Simulation summary

[r²SCAN] CoGaSn in I4/mmm: formation energy per atom = 0.04 eV per atom
[r²SCAN shifted to the HSE06 gap] barium sulfate in Cmcm: RI (long-wavelength limit) = 1.59, electronic part of the relative permittivity (εel) = 2.52, RI at 589 nm = 1.60, long-wavelength Δn = 0.030, birefringence value (Δn) at λ = 589 nm = 0.032, νd = 76; vs expt.: BaSO4 (baryte, Pnma): refractive index 1.648 (at 589.3 nm); BaSO4 (barytes, Pnma): size of the birefringence 0.012 (at 589 nm, gamma minus alpha)
[r²SCAN] Ta4ZnGe in P4/mcc: interband imaginary permittivity ε″ at 0.5 eV = 41, interband imaginary permittivity ε″ at 0.75 eV = 31, interband imaginary permittivity ε″ at 1 eV = 25, interband imaginary permittivity ε″ at 1.25 eV = 24, interband imaginary permittivity ε″ at 1.5 eV = 24, interband imaginary permittivity ε″ at 2 eV = 24
[r²SCAN] TiK₂Si₆O₁₅ in P1̄: 45 component of the elastic stiffness tensor in Voigt notation = 2.5 GPa, 46 component of the elastic stiffness tensor in Voigt notation = -7.7 GPa, 56 component of the elastic stiffness tensor in Voigt notation = -3.0 GPa
[r²SCAN+rVV10 shifted to the HSE06 gap] C10H12N2O5 in P21: real part of the refractive index at 589 nm with the electric field 51° off the a axis = 1.67, index of refraction for b-polarized light (589 nm) = 1.74, principal index of refraction at λ = 589 nm with vibration direction 37° from c = 1.82
[r²SCAN] Hg₂CuRb₃F₉ in C2/m: electron density-of-states effective mass = 1.3 m0, conduction band effective density of states Nc at 300 K = 3.9e+19 per cm³, energy offset of the next same-spin conduction band = 0.23 eV, hole effective mass mp* = 1.7 m0, valence-band density-of-states effective mass = 3.1 m0, 300 K effective density of valence-band states NV = 1.4e+20 per cm³
[r²SCAN] SnRh₂Y₂ in C2/c: volume = 21.3 A^3/atom
[r²SCAN] Zn₄Au₃Cu₂ in C2/m: mean ε2 over 800–2500 nm (interband only, no Drude term) = 34